crystal	symmetry	theory	energy of formation [eV per atom]
KLi2BO3	Amm2	DFT-PBEsol	-2.12
ZrIn2Br6	P4/mnc	r2SCAN+rVV10	-1.24